Calculated properties

We ran DFT (r2SCAN) on MgV₂O₄ in I4₁/amd and found that its volumetric mass density is 4.27 g cm⁻³, its ΔE vs. competing phases is -26 meV atom⁻¹ and its cohesion energy is 5.97 eV per atom. In the lab, MgV2O4 (magnesiocoulsonite, spinel, Fd-3m) shows a density of 4.31 g/cm³ (natural mineral).